Computed values

formula, symmetry, system, functional, remark, result
AlH2Cl adsorbed on the Ir(111) surface, -, -, rev-vdW-DF2, a bond is so stretched that an adsorbate may be little more than its pieces, "d(Al_ads–Ir_surf), shortest 2.45 angstrom; d(H_ads–Ir_surf), shortest 1.62 angstrom; r(Al–Cl) within the adsorbate 2.09 angstrom"
bare Si(100) p(2×2) surface with tilted dimers, -, "surface Si atom (bonded to 3 Si, and to Si of the adsorbate; 0.2 Å below the adsorbate-free surface's top heavy atom) beside the adsorbed product of the step SiMe3Cl → SiMe3* + Cl*, coverage 0.85 per nm²", HSE06 ΔSCF on r²SCAN+rVV10 geometries, "its lab check passed, but had no case like this; the product may have lower forms", "Si 2p3/2 core ionization energy (relative to the vacuum level of the surface with no adsorbate, calibrated using one experimental peak) 104.25 eV; EB(Si 2p3/2) − EB(substrate Si 2p3/2) -0.04 eV"
YNiIn2, Cmcm, "r2SCAN structure, axes a < c < b", HSE06 + Boltzmann transport with a constant mean free path, not checked against measurements, transverse orbital magnetoresistance ratio averaged over three axes for field times mean free path of 100 T nm 1.9 %; transverse orbital magnetoresistance ratio averaged over three axes for field times mean free path of 1000 T nm 30 %; three-axis-averaged longitudinal orbital magnetoresistance at Bλ = 100 T·nm 0.54 %; three-axis-averaged longitudinal orbital magnetoresistance at Bλ = 1000 T·nm 10 %
gas-phase reaction Hf(NMe2)4 + NH3 → Hf(NH2)(NMe2)3 + HNMe2, -, -, transition-state theory on ωB97M-V//PBE0-D3(BJ), not checked against measurements; the barrier from the reactants' complex may be much higher, base-10 logarithm of the per-molecule reaction rate in s⁻¹ at 200 °C and p(co-reactant) = 100 Pa 0.0; base-10 logarithm of the per-molecule reaction rate in s⁻¹ at 300 °C and p(co-reactant) = 100 Pa 0.4; base-10 logarithm of the per-molecule reaction rate in s⁻¹ at 400 °C and p(co-reactant) = 100 Pa 0.6
gas-phase reaction ZrCp2I2 → ZrCp2I + I, -, -, PBE0-D3(BJ), -, reactant Zr-I distance to the leaving group 2.815 angstrom; overall Wiberg-Mayer bond order between the leaving ligand and the rest of the complex 0.89; compliance-based force constant of the bond that breaks 112 N/m; Bader charge of the leaving ligand in the reactant -0.59 e; unrelaxed electronic dissociation energy 354 kJ mol⁻¹
"slab model of the orthorhombic Pbcn HfO2 (100) surface (free-standing, 2 cation layers)", -, "indexed on a 4.9 × 5.7 × 5.2 Å cell, bare", r²SCAN+rVV10, "not checked against measurements; the film left that phase as it relaxed, and what it became depends on the search", mean surface M–(μ_2-O) bond distance 2.04 angstrom; average Bader charge on surface O atoms bonded to 2 cations -1.31 e; mean surface M–(μ_3-O) bond distance 2.04 angstrom; average Bader charge on surface O atoms bonded to 3 cations -1.29 e
HfSiO4, I41/amd, "Al on Si's site, charge +1, spin 1, about C2 symmetry, nucleus: O with 1 Si at 1.63 Å and 2 Hf at 2.11 to 2.32 Å, 2.75 Å from the atom with the most spin, mean of 2 alike", r²SCAN on HSE06 geometries, "a lower, rearranged state exists; in a test radical the isotropic part was over 25% off the all-electron value", isotropic hyperfine interaction with the oxygen-17 nucleus -3.51 MHz; uniaxial hyperfine constant b of the oxygen-17 nucleus (A∥ = a + 2b) -3.91 MHz
bare Rh(111) slab, -, "C atom (bonded to 3 H and Al, and to Rh of the surface; one of 2 alike) of intact adsorbed AlMe3, coverage 1.01 per nm²", r²SCAN ΔSCF on r²SCAN+rVV10 geometries, "its lab check passed, but had no case like this", BE(C 1s) relative to the Fermi edge with single-line experimental calibration 283.63 eV
wurtzite AlN with Zn on 6.25% of the cation sites and compensating vacancies on 2.08% of the N sites, -, "stress-free, one quasi-random Al45Zn3N47 cell, lowest unconstrained path found for polarization reversal in 48 formula units", HSE06 on r²SCAN+rVV10 geometries, not checked against measurements, polarisation switching barrier 80.2 meV per formula unit
Ru(0001) (clean surface), -, "reaction C6H6 → C6H5* + H* (by C-H scission), 1.01 nm² cell", optB88-vdW//r²SCAN+rVV10, r2SCAN+rVV10 missed its lab check on barriers, Ea from the adsorbed state 0.91 eV; ETS relative to the separated reactants -1.22 eV
the first intermediate in the aqueous cleavage of the Si-O bond of SiF3-OSi(OH)2F (a cluster model of SiO2) by OH⁻, -, "3 further explicit waters, etchant at 1 mol/L, associative path; at this point: adduct", B3LYP-D4/C-PCM, -, length of the Si–O bond to the leaving group 1.624 angstrom
reaction 3 Al(C2H5)3(g) + IrF6(g) → IrAl(s) + 2 AlF3(g) + 9 C2H4(g) + 9/2 H2(g), -, -, optB88-vdW//rev-vdW-DF2, "this method missed its lab check, putting depositions too far uphill", reaction energy without zero-point or thermal corrections -7.38 eV; reaction Gibbs energy at 200 °C with all gaseous species at partial pressures of 1 bar -15.85 eV; reaction Gibbs energy at 300 °C with all gaseous species at partial pressures of 1 bar -17.34 eV; reaction Gibbs energy at 400 °C with all gaseous species at partial pressures of 1 bar -18.83 eV
"Pnma Rh2Si(010) with 7.5 O atoms per nm², deposited at random and annealed", -, "mean of 2 samples, 80 Å² surface cell", PBEsol + Boltzmann transport, the same calculation in r2SCAN missed its lab check on pure metals; a wider cell would probably scatter more, "1 − p, with p the Fuchs specularity parameter (0 for specular reflection) 0.628; surface-scattering contribution to the resistivity–thickness product per surface, thick-film limit, averaged over current directions 14.25 μΩ cm nm; surface-scattering contribution to the resistivity–thickness product per surface, thick-film limit, current along [100] 19.06 μΩ cm nm; surface-scattering contribution to the resistivity–thickness product per surface, thick-film limit, current along [001] 9.46 μΩ cm nm"
a-SiO2 (4.1 Si-CH3/nm²), -, "Hf atom (in HfI3; bonded to 3 I, and to O of the surface) of reacted HfI4 (split into HfI3 (on O) and I (on Si)), coverage 0.69 per nm²", HSE06 ΔSCF on r²SCAN+rVV10 geometries, "not checked against measurements; one small patch, and a learned potential made the glass; other products may be lower; less sure for a transition metal in a compound", Hf 4f7/2 core-level shift with respect to Hf bound to 4 I atoms in gaseous HfI4 -1.18 eV
rutile TiO2, -, "(101) film at +3% biaxial strain, space group P1, the ideal rutile cell's axes, single domain at 0 K and fixed strain", PBEsol, the same calculation in r2SCAN+rVV10 missed its lab check; undoped rutile TiO2 comes out much too soft, avg. static dielectric constant κ 189; out-of-plane ε(0) 194; εs along a 127; b-axis static k value 123; static dielectric constant along c 318
"MoO3 (amorphous, OH: 4.1 nm⁻², Mo native oxide model) vs SiO2 (amorphous, OH: 4.1 nm⁻²)", -, "initial uptake of Mo(CO)6 with no inhibitor, precursor at 10 Pa", transition-state theory on r²SCAN+rVV10 (no better than guessing on published processes), "this method missed its lab check on sticking probabilities; first steps on ideal surfaces, not a film's selectivity; one patch of a glass that a learned potential made; the slab has a lower form; this approach missed its lab check on selectivity; uptake on oxidised Mo is rough", "log₁₀ of the uptake selectivity ratio, oxidized Mo over SiO2, at 150 °C -3.2; log₁₀ of the uptake selectivity ratio, oxidized Mo over SiO2, at 250 °C -2.6; log₁₀ of the uptake selectivity ratio, oxidized Mo over SiO2, at 350 °C -2.1"